Computed values

| Compound | Symmetry | Method | Remark | Magnetic moment [Bohr magnetons per atom] |
|---|---|---|---|---|
| NiTa2O6 | P42/mnm, No. 136 | DFT (r2SCAN) | - | 0.00 |
| Cu4GeO6 | C222, No. 21 | r2SCAN+U+rVV10 | - | 0.00 |
| YInHfTe5 | I4mm, No. 107 | r2SCAN+rVV10 | - | 0.00 |
| K4Ti5(CN2)10 | C2/m, No. 12 | DFT (r2SCAN) | the magnetic order is undecided | 0.10 |
| NiZnAsBr | I4/mmm, No. 139 | r2SCAN+rVV10 | - | 0.00 |
| SrHf2O5 | Fddd, No. 70 | DFT (r2SCAN) | - | 0.00 |
| YMnFeO4 | P2/m, No. 10 | DFT (r2SCAN) | - | 0.00 |
| Ni3IrO5 | C2/c, No. 15 | r2SCAN+U | the magnetic order is undecided | 0.11 |
| TiCrSi2 | Pbam, No. 55 | DFT (r2SCAN) | - | 0.00 |
| Ba2Sr2MnFeTaWO12 | Cc, No. 9 | DFT (r2SCAN) | - | 0.00 |
| LiBe2BO4 | I-42m | DFT (r2SCAN) | - | 0.00 |
| Ta2VN5 | Pnma, No. 62 | DFT (r2SCAN) | - | 0.00 |
| SrMgPF | P4/nmm, No. 129 | DFT (r2SCAN) | - | 0.00 |
| Y2ScFe6Os3B6 | R-3m, No. 166 | DFT (r2SCAN) | - | 0.00 |
| Ni3Fe3O8 | R-3m, No. 166 | DFT (r2SCAN) | - | 0.00 |
| RuAl2Sn4 | P2/m, No. 10 | DFT (r2SCAN) | - | 0.00 |
| Mg3Mn2N4 | Pmmn, No. 59 | hybrid DFT (HSE06) | the magnetic order is undecided | 0.00 |
| Fe2Ni4H | Cmmm | DFT (r2SCAN) | - | 1.21 |
| GdScUO6 | Pmmn, No. 59 | DFT (r2SCAN) | - | 0.00 |
| Mg3W5Ag2 | Imma | DFT (r2SCAN) | - | 0.00 |
| antifluorite Ca2Ge | - | DFT (r2SCAN) | - | 0.00 |
| Ge6AsTe6Br3 | R3m, No. 160 | vdW-DF-cx | - | 0.00 |
| Co3Ni | Pm-3m | DFT (r2SCAN) | - | 1.57 |
| SnSb2O7 | C2/c, No. 15 | r2SCAN+rVV10 | - | 0.00 |
| HfMoO4 | P-1, No. 2 | r2SCAN+U | the magnetic order is undecided | 0.33 |
| Mo7B2 | Cmmm | DFT (r2SCAN) | - | 0.00 |
| GeIr2O7 | Pnna, No. 52 | r2SCAN+rVV10 | - | 0.00 |
| Lu2In3P5 | P21/c | r2SCAN+rVV10 | - | 0.00 |
| CuVN2 | I-42d | DFT (r2SCAN) | - | 0.00 |
| Cr6Pt | R-3 | DFT (r2SCAN) | - | 0.00 |
| NiFe2Cl6 | C2 | r2SCAN+U+rVV10 | - | 0.00 |
| Cu3MgSi4O12 | Pmna, No. 53 | r2SCAN+U | the magnetic order is undecided | 0.00 |